* rhombohedral ScAg₇F₁₂ in R-3: r2SCAN meta-GGA electrons per atom (filled shells, Ag 4d) 9.7, band centre from the Fermi level (filled shells, Ag 4d) -1.62 eV, electrons per atom (filled shells, Sc 3d) 1.0, band centre from the Fermi level (filled shells, Sc 3d) -4.62 eV, electrons per atom (filled shells, F 2p) 5.7, band centre from the Fermi level (filled shells, F 2p) -4.02 eV
* rhombohedral Bi₃CmRu₄O₁₄ in R-3m: r2SCAN meta-GGA electrons per atom (filled shells, Cm 5f) 7.1, band centre from the Fermi level (filled shells, Cm 5f) -2.35 eV, electrons per atom (filled shells, Ru 4d) 5.9, band centre from the Fermi level (filled shells, Ru 4d) -3.52 eV, electrons per atom (filled shells, O 2p) 4.9, band centre from the Fermi level (filled shells, O 2p) -4.64 eV
* orthorhombic NpSrO₃ in Imma: r2SCAN+U electrons per atom (filled shells, Np 6d) 1.5, band centre from the valence band top (filled shells, Np 6d) -3.93 eV, electrons per atom (filled shells, Np 5f) 3.8, band centre from the valence band top (filled shells, Np 5f) -0.85 eV, electrons per atom (filled shells, O 2p) 4.9, band centre from the valence band top (filled shells, O 2p) -3.11 eV
* C14H14Br4Hg2S2 in C2/c: r2SCAN+rVV10 electrons per atom (filled shells, Br 4p) 5.5, band centre from the valence band top (filled shells, Br 4p) -1.37 eV
* rhombohedral Ir₃ZnBa₄O₁₂ in R-3m: r2SCAN meta-GGA electrons per atom (filled shells, O 2p) 5.0, band centre from the Fermi level (filled shells, O 2p) -3.85 eV
* orthorhombic Ga₅AgMg₆ in Cmmm: r2SCAN meta-GGA electrons per atom (filled shells, Ag 4d) 9.8, band centre from the Fermi level (filled shells, Ag 4d) -5.51 eV, electrons per atom (filled shells, Ga 4s) 1.5, band centre from the Fermi level (filled shells, Ga 4s) -6.04 eV, electrons per atom (filled shells, Ga 4p) 2.9, band centre from the Fermi level (filled shells, Ga 4p) -3.00 eV
* C9H11IO3 in P-1: r2SCAN+rVV10 electrons per atom (filled shells, C 2p) 2.7, band centre from the valence band top (filled shells, C 2p) -4.87 eV, electrons per atom (filled shells, H 1s) 0.7, band centre from the valence band top (filled shells, H 1s) -5.19 eV, electrons per atom (filled shells, O 2p) 4.5, band centre from the valence band top (filled shells, O 2p) -4.20 eV
* Rb3CuF7 in P4/mbm: r2SCAN meta-GGA electrons per atom (filled shells, Rb 4p) 6.0, band centre from the Fermi level (filled shells, Rb 4p) -7.43 eV, electrons per atom (filled shells, Cu 3d) 8.5, band centre from the Fermi level (filled shells, Cu 3d) -4.48 eV, electrons per atom (filled shells, F 2p) 5.6, band centre from the Fermi level (filled shells, F 2p) -2.10 eV
* tetragonal ZnFeSc₂ in P4/mmm: r2SCAN meta-GGA electrons per atom (filled shells, Sc 3d) 2.1, band centre from the Fermi level (filled shells, Sc 3d) -1.47 eV, electrons per atom (filled shells, Fe 3d) 6.8, band centre from the Fermi level (filled shells, Fe 3d) -2.10 eV, electrons per atom (filled shells, Zn 3d) 9.9, band centre from the Fermi level (filled shells, Zn 3d) -7.22 eV
* monoclinic Sc₆C₂Se₃S in C2/m: r2SCAN meta-GGA electrons per atom (filled shells, S 3p) 4.8, band centre from the Fermi level (filled shells, S 3p) -5.48 eV
* tetragonal AlZnIr₂Ni₂Hf₂ in P-4m2: r2SCAN meta-GGA electrons per atom (filled shells, Zn 3d) 9.9, band centre from the Fermi level (filled shells, Zn 3d) -7.35 eV, electrons per atom (filled shells, Al 3p) 2.4, band centre from the Fermi level (filled shells, Al 3p) -4.03 eV
* rhombohedral SnNa₈Si₆O₁₈ in R-3m: r2SCAN meta-GGA electrons per atom (filled shells, O 2p) 5.2, band centre from the valence band top (filled shells, O 2p) -2.24 eV
* cubic SrK₆I₈ in Fm-3m: r2SCAN+rVV10 electrons per atom (filled shells, K 3p) 6.0, band centre from the valence band top (filled shells, K 3p) -12.25 eV, electrons per atom (filled shells, I 5p) 5.7, band centre from the valence band top (filled shells, I 5p) -0.62 eV
* double perovskite NbLuCa₂O₆: r2SCAN meta-GGA electrons per atom (filled shells, O 2p) 5.1, band centre from the valence band top (filled shells, O 2p) -1.83 eV
* hexagonal La₃N₂Cl in P6₃/mmc: r2SCAN meta-GGA electrons per atom (filled shells, Cl 3p) 5.4, band centre from the Fermi level (filled shells, Cl 3p) -6.99 eV
* Rb2GaAlTe4 in Fddd: r2SCAN+rVV10 electrons per atom (filled shells, Te 5s) 1.7, band centre from the valence band top (filled shells, Te 5s) -10.32 eV, electrons per atom (filled shells, Te 5p) 4.6, band centre from the valence band top (filled shells, Te 5p) -1.74 eV
* orthorhombic NaCsSi₂O₅ in Pna2₁: r2SCAN meta-GGA electrons per atom (filled shells, Cs 5p) 5.9, band centre from the valence band top (filled shells, Cs 5p) -6.22 eV, electrons per atom (filled shells, Si 3p) 0.9, band centre from the valence band top (filled shells, Si 3p) -4.48 eV, electrons per atom (filled shells, O 2p) 5.2, band centre from the valence band top (filled shells, O 2p) -2.39 eV
* triclinic C₂₀H₁₆ in P-1: r2SCAN+rVV10 electrons per atom (filled shells, C 2p) 3.1, band centre from the valence band top (filled shells, C 2p) -4.97 eV, electrons per atom (filled shells, H 1s) 0.7, band centre from the valence band top (filled shells, H 1s) -5.68 eV
* trigonal Bi₂Pd₄Ba₃Sb₂ in P-3m1: r2SCAN+rVV10 electrons per atom (filled shells, Bi 6p) 3.6, band centre from the Fermi level (filled shells, Bi 6p) -2.83 eV, electrons per atom (filled shells, Sb 5s) 1.7, band centre from the Fermi level (filled shells, Sb 5s) -9.01 eV, electrons per atom (filled shells, Sb 5p) 4.2, band centre from the Fermi level (filled shells, Sb 5p) -2.09 eV
* Pb(HF2)2 in Fddd: r2SCAN meta-GGA electrons per atom (filled shells, Pb 6s) 1.9, band centre from the valence band top (filled shells, Pb 6s) -4.03 eV, electrons per atom (filled shells, Pb 6p) 0.6, band centre from the valence band top (filled shells, Pb 6p) -3.50 eV, electrons per atom (filled shells, H 1s) 0.3, band centre from the valence band top (filled shells, H 1s) -6.61 eV
* Tb2Au2Sn in P4/mbm: r2SCAN meta-GGA electrons per atom (filled shells, Tb 5d) 2.2, band centre from the Fermi level (filled shells, Tb 5d) -2.86 eV, electrons per atom (filled shells, Au 5d) 9.5, band centre from the Fermi level (filled shells, Au 5d) -5.32 eV, electrons per atom (filled shells, Sn 5s) 1.5, band centre from the Fermi level (filled shells, Sn 5s) -7.51 eV
* Sr4Pd4O11 in Pm: r2SCAN meta-GGA electrons per atom (filled shells, Pd 4d) 8.1, band centre from the valence band top (filled shells, Pd 4d) -3.50 eV, electrons per atom (filled shells, O 2p) 5.0, band centre from the valence band top (filled shells, O 2p) -2.66 eV
* hexagonal Al₂Ni₃Y in P6/mmm: r2SCAN meta-GGA electrons per atom (filled shells, Y 4d) 2.2, band centre from the Fermi level (filled shells, Y 4d) -2.54 eV, electrons per atom (filled shells, Ni 3d) 8.9, band centre from the Fermi level (filled shells, Ni 3d) -2.17 eV, electrons per atom (filled shells, Al 3p) 2.4, band centre from the Fermi level (filled shells, Al 3p) -3.51 eV
* Rh2Zn2B in P4/mbm: r2SCAN meta-GGA electrons per atom (filled shells, Rh 4d) 8.5, band centre from the Fermi level (filled shells, Rh 4d) -2.96 eV, electrons per atom (filled shells, Zn 3d) 10, band centre from the Fermi level (filled shells, Zn 3d) -7.37 eV, electrons per atom (filled shells, B 2p) 2.5, band centre from the Fermi level (filled shells, B 2p) -4.08 eV
* rhombohedral LiHF₂ in R-3m: r2SCAN meta-GGA electrons per atom (filled shells, H 1s) 0.3, band centre from the valence band top (filled shells, H 1s) -5.10 eV, electrons per atom (filled shells, F 2p) 5.7, band centre from the valence band top (filled shells, F 2p) -1.30 eV
* orthorhombic SnAu₃Y₄ in Pmm2: r2SCAN meta-GGA electrons per atom (filled shells, Sn 5p) 3.2, band centre from the Fermi level (filled shells, Sn 5p) -2.25 eV
* trigonal PbLiRbF₆ in P-31c: r2SCAN meta-GGA electrons per atom (filled shells, Rb 4p) 6.0, band centre from the valence band top (filled shells, Rb 4p) -5.88 eV, electrons per atom (filled shells, Pb 6s) 0.8, band centre from the valence band top (filled shells, Pb 6s) -5.31 eV, electrons per atom (filled shells, Pb 6p) 0.7, band centre from the valence band top (filled shells, Pb 6p) -2.22 eV
* tetragonal AlAu₆Ge in I4/mmm: r2SCAN meta-GGA electrons per atom (filled shells, Au 5d) 9.7, band centre from the Fermi level (filled shells, Au 5d) -4.63 eV, electrons per atom (filled shells, Al 3p) 2.3, band centre from the Fermi level (filled shells, Al 3p) -4.45 eV, electrons per atom (filled shells, Ge 4s) 1.8, band centre from the Fermi level (filled shells, Ge 4s) -7.76 eV
* orthorhombic Mo₄W₃Ta in Pmmm: r2SCAN meta-GGA electrons per atom (filled shells, Ta 5d) 3.9, band centre from the Fermi level (filled shells, Ta 5d) -2.58 eV, electrons per atom (filled shells, W 5d) 4.8, band centre from the Fermi level (filled shells, W 5d) -2.95 eV, electrons per atom (filled shells, Mo 4d) 5.3, band centre from the Fermi level (filled shells, Mo 4d) -2.80 eV
* orthorhombic MnLiPO₄ in Cmcm: r2SCAN+U electrons per atom (filled shells, Mn 3d) 5.2, band centre from the valence band top (filled shells, Mn 3d) -2.17 eV, electrons per atom (filled shells, P 3p) 1.1, band centre from the valence band top (filled shells, P 3p) -6.31 eV, electrons per atom (filled shells, O 2p) 5.1, band centre from the valence band top (filled shells, O 2p) -4.06 eV
* orthorhombic Ga₃ZnHf₄ in Pmm2: r2SCAN meta-GGA electrons per atom (filled shells, Hf 5d) 3.1, band centre from the Fermi level (filled shells, Hf 5d) -1.74 eV, electrons per atom (filled shells, Zn 3d) 9.9, band centre from the Fermi level (filled shells, Zn 3d) -7.27 eV, electrons per atom (filled shells, Ga 4s) 1.1, band centre from the Fermi level (filled shells, Ga 4s) -6.90 eV
* tetragonal AgCeAsO in P4/nmm: r2SCAN meta-GGA electrons per atom (filled shells, Ce 5d) 1.6, band centre from the Fermi level (filled shells, Ce 5d) -4.47 eV, electrons per atom (filled shells, Ce 4f) 1.1, band centre from the Fermi level (filled shells, Ce 4f) -1.66 eV, electrons per atom (filled shells, Ag 4d) 9.8, band centre from the Fermi level (filled shells, Ag 4d) -4.93 eV